Crystal & Symmetry & Theory & Calculated band-gap energy [eV] & experiment \\
\hline
InOF & Fddd & GW (G0W0 from r2SCAN) & 3.73 & - \\
cotunnite-type CaH2 & Pnma & HSE06 & 4.05 & - \\
germanium diselenide & Ibam & evGW0 & 2.18 & GeSe2 (amorphous): optical gap = 2.24 eV (298 K, approximate) \\
GaMg$_2$AgTe$_4$ & I$\bar{4}$ & GW (G0W0 from r2SCAN) & 2.39 & - \\
lithium metaarsenate & R3c & r²SCAN & 2.34 & - \\
Ca$_4$Li$_2$Si$_4$O$_{13}$ & P$\bar{1}$ & HSE06 & 6.10 & - \\
CdSc$_2$N & Cmcm & r²SCAN & 0.00 & - \\
Y2TeS2 & Immm & r2SCAN+rVV10 & 2.14 & - \\